Simulation summary

LDA predicts that Mo1 Re1 Se3 Te1 [P3m1] (6 GPa) has a magnetic moment per atom of 0.00 μB/atom.